First-principles data

TASK predicts that Nb2Rh3 [Immm] has a theoretical band-gap energy of 0.00 eV.